Computed values

Q: What does PBE0 give for hcp Zr?
A: The Debye temperature is 342 K.
Experiment gives Zr (P63/mmc) a Debye temperature of 291 K (calorimetric, low-temperature limit).

Task: estimate the PBE0 result for chalcopyrite CuGaSe₂.
Answer: Debye temperature 284 K
Measurements on it find a Debye temperature of 275 K (chalcopyrite).

Q: What does hybrid DFT (HSE06) give for AlB2-type CrB₂ (P6/mmm)?
A: The Debye temperature is 1052 K.
In experiments on it, the Debye temperature is 570 K (calorimetric, low temperature, acoustic modes only convention, low-temperature heat capacity).

Q: What does r2SCANh give for yttrium iron garnet (Y₃Fe₅O₁₂)?
A: The Debye temperature is 570 K.
As measured, it has a Debye temperature of 567 K (garnet, cubic, 293 K, from elastic constants, Hill average of single-crystal constants, ultrasonic pulse).

Task: estimate the B3LYP result for AlB2-type MnB₂.
Answer: Debye temperature 855 K
In experiments on MnB2 (P6/mmm), the Debye temperature is 630 K (calorimetric, low temperature, acoustic modes only convention, low-temperature heat capacity).

Q: What does B3LYP give for marokite (CaMn₂O₄)?
A: The Debye temperature is 580 K.

Task: estimate the HSEsol result for perovskite SmCrO₃.
Answer: Debye temperature 565 K

Task: estimate the HSE06+D3 result for PtTe (R-3m).
Answer: Debye temperature 205 K

Task: estimate the HSEsol result for K₄Si₂₃ clathrate.
Answer: Debye temperature 596 K
When it is measured, the Debye temperature is 577 K (type-I clathrate).

Task: estimate the HSEsol result for 1T-NiTe₂.
Answer: Debye temperature 242 K

Q: What does r2SCAN0 give for filled skutterudite EuRu₄Sb₁₂?
A: The Debye temperature is 325 K.
As measured, it has a Debye temperature of 262 K (filled skutterudite, single crystal, calorimetric, fitted together with an Einstein mode).

Q: What does B3LYP give for MgO (Fm-3m)?
A: The Debye temperature is 928 K.
Experiment gives it a Debye temperature of 945 K (300 K, from elastic constants).